Calculated properties

Q: What does PBE give for a nanosheet of HfS₂Se₂Zr (-1% equibiaxial in-plane strain)?
A: The electron affinity (EA) is 5.27 eV.

Task: estimate the PBE result for a nanosheet of Mg₂SSe₆Sn (remark: doubtful).
Answer: electron affinity (EA) 4.53 eV

Task: estimate the LDA result for a nanosheet of lead(II) oxide.
Answer: electron affinity (EA) 2.44 eV

Q: What does PBE give for a nanosheet of molybdenum disulfide?
A: The electron affinity (EA) is 4.30 eV.